•N≡Ga3 dangling bond with an added F, near the interface of Al₂O₃ on GaN(0001), N-face GaN(0001̄)/Al₂O₃, interface no. 2, 1.2 Å on the GaN side by r2SCAN (remark: one site in one model; the site was built around H, so may be tight; a lower structure may be missing; not checked against measurements) -> binding energy of F relative to a free F atom (positive if bound), charge state 0 before and after binding 2.76 eV, fluorine binding energy referenced to the free atom (Fermi energy at the GaN valence-band maximum, positive if favourable) 2.76 eV
O vacancy plus F close to the interface between orthorhombic-phase Hf₀.₅Zr₀.₅O₂(100) and amorphous SiO₂, d_int = 1.9 Å (in a-SiO₂, from interface #1) by HISS (remark: one site in one model; the defect moves or rebonds away from this site; a nearby site is lower; a lower state of another sort isn't counted; not checked against measurements) -> binding energy (positive if bound) relative to a free F atom (Fermi level at the VBM of orthorhombic Hf0.5Zr0.5O2) 2.20 eV